Calculations on VSn [I4/mmm, No. 139] with LDA yield an atomic volume of 18.1 Å³/atom. With RPA@PBEsol, we obtain for WRh2Ni [I4/mmm] (remark: doubtful: it includes the strain energy of another functional's geometry) a formation enthalpy of -0.17 eV atom⁻¹.